According to non-spin-polarized r2SCAN+rVV10//rev-vdW-DF2 in VASP, the CH3C(CH2)N* → CH2C(CH2)N* + H* reaction on NiAl(100) (remark: the same calculation in rev-vdW-DF2 missed its lab check; these minima needn't be the lowest) has a forward activation energy from the local minimum immediately preceding the transition state of 1.000 eV and a barrier of the reverse reaction from the nearest minimum on the product side of the transition state of 0.162 eV.
At the non-spin-polarized r2SCAN+rVV10//rev-vdW-DF2 in VASP level, the reaction N2* → 2 N* on η2-CuAl(001) (remark: the same calculation in rev-vdW-DF2 missed its lab check; these minima needn't be the lowest) shows a forward activation energy from the local minimum immediately preceding the transition state of 1.071 eV and a barrier of the reverse reaction from the nearest minimum on the product side of the transition state of 2.257 eV.
According to non-spin-polarized r2SCAN+rVV10//rev-vdW-DF2 in VASP, the reaction AlH2(Cp)* → AlH(Cp)* + H* on Ni2Al3(10-11) (remark: the same calculation in rev-vdW-DF2 missed its lab check; these minima needn't be the lowest) has a forward activation energy from the local minimum immediately preceding the transition state of 0.124 eV and a barrier of the reverse reaction from the nearest minimum on the product side of the transition state of 0.040 eV.